The (010) surface of Mg6InBi5 [P-1] (19.6 Å film) was studied in vdW-DF-cx, where its electron work function equals 3.79 eV.
Within r2SCAN, Re substituting for Zr (4-fold site) in Zr3GeO8 [I-42m] (16.7% Re) (remark: doubtful: differences from other cells or methods may come from unequal k-meshes, smearings or other settings) is found to have a largest on-site spin moment of 1.669 μB.
Within BEEF-vdW, Li substituting for Cu (next to 8 In and 2 Ni) in NiAgCu2In8 [C222] (1 in 6) is found to have an electronic density of states near the Fermi level (within about 0.4 eV) of 0.398 states/eV per atom.
The (1 0 0) facet of LiAgSO$_{4}$ [I$\bar{4}$, No. 82] (film thickness 10.1 Å) was studied in HSE06, where its computed bandgap energy equals 4.71 eV.